DFT results

Ir$_{5}$Ta (010) [Cmmm], film 11.6 angstroms in thickness by DFT-r2SCAN -> D(E) averaged from about 0.2 eV below to about 0.2 eV above E$_{F}$ 0.862 states/eV per atom
ZnPt$_{4}$Fe (101) [P4/mmm], film 10.6 angstroms in thickness by DFT-HSE06 -> D(E) averaged from about 0.2 eV below to about 0.2 eV above E$_{F}$ 0.357 states/eV per atom, DOS spin polarization near E$_{F}$ -10.31 %
AgTeF6 [Fm-3m], (110) surface, 9.1 Å film by DFT-PBEsol -> D(E) averaged from about 0.2 eV below to about 0.2 eV above E$_{F}$ 0.152 states/eV per atom
RhFeSrAs$_{2}$ [I$\bar{4}$m2] by v2-sregTM -> D(E) averaged from about 0.2 eV below to about 0.2 eV above E$_{F}$ 0.450 states/eV per atom
Sn$_{2}$AuCo$_{3}$, (10$\bar{1}$0) slab, ca. 11 Å thick, in the ordered crystal's own setting, outermost Sn sites occupied by Bi by mBEEF -> D(E) averaged from about 0.2 eV below to about 0.2 eV above E$_{F}$ 0.446 states/eV per atom, DOS spin polarization near E$_{F}$ -29.53 %, maximum local spin moment 1.829 μB
BaCaZnIn [F-43m], (110) surface, 13.9 Å film by DFT-HSE06 (remark: doubtful) -> D(E) averaged from about 0.2 eV below to about 0.2 eV above E$_{F}$ 0.711 states/eV per atom
NbTiSi [P$\bar{6}$2m] by DFT-r2SCAN -> D(E) averaged from about 0.2 eV below to about 0.2 eV above E$_{F}$ 0.751 states/eV per atom
UReB4 [Cmmm], (010) surface, 13.9 Å film by MS1 -> D(E) averaged from about 0.2 eV below to about 0.2 eV above E$_{F}$ 0.659 states/eV per atom
ZnIr$_{6}$Ti$_{5}$ (001) [Immm], film 6.2 angstroms in thickness by DFT-r2SCAN -> D(E) averaged from about 0.2 eV below to about 0.2 eV above E$_{F}$ 0.897 states/eV per atom
CoRhMnTi (110) [F$\bar{4}$3m], film 8.4 angstroms in thickness by DFT-PBEsol -> D(E) averaged from about 0.2 eV below to about 0.2 eV above E$_{F}$ 0.710 states/eV per atom, DOS spin polarization near E$_{F}$ -3.34 %, maximum local spin moment 3.517 μB
AlCu$_{3}$Ti$_{2}$ [Cmmm] by BEEF-vdW -> D(E) averaged from about 0.2 eV below to about 0.2 eV above E$_{F}$ 0.715 states/eV per atom, DOS spin polarization near E$_{F}$ 4.10 %, maximum local spin moment 0.515 μB
Ru$_{3}$Ta$_{2}$La (110) [P4/mmm], film 6.6 angstroms in thickness by r²SCAN+SOC -> D(E) averaged from about 0.2 eV below to about 0.2 eV above E$_{F}$ 1.085 states/eV per atom
Al$_{2}$Zn$_{2}$Mg (100) [I4/mmm], film 11.6 angstroms in thickness by optB86b-vdW (remark: doubtful) -> D(E) averaged from about 0.2 eV below to about 0.2 eV above E$_{F}$ 0.415 states/eV per atom
SnPt$_{3}$ (0001) [P6$_{3}$/mmc], film 4.6 angstroms in thickness by DFT-PBEsol -> D(E) averaged from about 0.2 eV below to about 0.2 eV above E$_{F}$ 1.023 states/eV per atom
TaNbC [P3m1], (11-20) surface, 4.7 Å film by DFT-HSE06 -> D(E) averaged from about 0.2 eV below to about 0.2 eV above E$_{F}$ 0.519 states/eV per atom
VTi$_{2}$Si$_{2}$ [P4/mbm] by vdW-DF2 -> D(E) averaged from about 0.2 eV below to about 0.2 eV above E$_{F}$ 0.572 states/eV per atom
BiIn, (010) slab, thickness: approx. 8 Å, indexing: ordered cell by WC (remark: doubtful) -> D(E) averaged from about 0.2 eV below to about 0.2 eV above E$_{F}$ 0.570 states/eV per atom
ZrTiSiGe [Pm], (010) surface, 16.6 Å film by DFT (LDA) -> D(E) averaged from about 0.2 eV below to about 0.2 eV above E$_{F}$ 0.508 states/eV per atom
Ba2Ag6As5 [I4/mmm], (101) surface, 4.5 Å film by DFT-PBEsol -> D(E) averaged from about 0.2 eV below to about 0.2 eV above E$_{F}$ 0.265 states/eV per atom
RhCrHf$_{2}$ (110) [P4/mmm], film 6.8 angstroms in thickness by DFT-r2SCAN -> D(E) averaged from about 0.2 eV below to about 0.2 eV above E$_{F}$ 0.731 states/eV per atom, DOS spin polarization near E$_{F}$ -29.74 %, maximum local spin moment 3.471 μB
Cu2In [Cmcm], (001) surface, 4.3 Å film by BEEF-vdW (remark: doubtful) -> D(E) averaged from about 0.2 eV below to about 0.2 eV above E$_{F}$ 0.466 states/eV per atom
TiAl [I41/amd], (001) surface, 8.7 Å film by DFT-r2SCAN -> D(E) averaged from about 0.2 eV below to about 0.2 eV above E$_{F}$ 0.759 states/eV per atom
SnIn$_{2}$Au$_{2}$Pd$_{3}$ (11$\bar{2}$0) [R3m], film 4.4 angstroms in thickness by DFT-HSE06 (remark: doubtful) -> D(E) averaged from about 0.2 eV below to about 0.2 eV above E$_{F}$ 0.451 states/eV per atom
Al$_{5}$Pd$_{2}$Zr (100) [I4/mmm], film 6.1 angstroms in thickness by DFT-HSE06 (remark: doubtful) -> D(E) averaged from about 0.2 eV below to about 0.2 eV above E$_{F}$ 0.376 states/eV per atom
SnZrMg, (001) slab, ca. 8 Å thick, in the ordered crystal's own setting, outermost Sn sites occupied by Pb by DFT-r2SCAN -> D(E) averaged from about 0.2 eV below to about 0.2 eV above E$_{F}$ 0.599 states/eV per atom
TiNi (001) [P2$_{1}$/m], film 18.6 angstroms in thickness by WC -> D(E) averaged from about 0.2 eV below to about 0.2 eV above E$_{F}$ 0.777 states/eV per atom
MoP [I41md], (110) surface, 7.9 Å film by DFT (LDA) -> D(E) averaged from about 0.2 eV below to about 0.2 eV above E$_{F}$ 0.848 states/eV per atom
Ag$_{4}$Au$_{3}$ [C2/m] by HISS -> D(E) averaged from about 0.2 eV below to about 0.2 eV above E$_{F}$ 0.201 states/eV per atom
ordered SnAs$_{0.8}$P$_{0.2}$ (001) [I4/mmm], film 14.2 angstroms in thickness by r²SCAN+SOC (remark: doubtful) -> D(E) averaged from about 0.2 eV below to about 0.2 eV above E$_{F}$ 0.363 states/eV per atom
Au2Sb [P63/mmc], (0001) surface, 17.1 Å film by WC -> D(E) averaged from about 0.2 eV below to about 0.2 eV above E$_{F}$ 0.475 states/eV per atom
Ga$_{3}$PdIr$_{2}$ (110) [P4/mmm], film 6.2 angstroms in thickness by v2-sregTM -> D(E) averaged from about 0.2 eV below to about 0.2 eV above E$_{F}$ 0.560 states/eV per atom
AlRuZr$_{4}$C$_{2}$ (11$\bar{2}$0) [P$\bar{6}$m2], film 4.9 angstroms in thickness by DFT-HSE06 -> D(E) averaged from about 0.2 eV below to about 0.2 eV above E$_{F}$ 0.549 states/eV per atom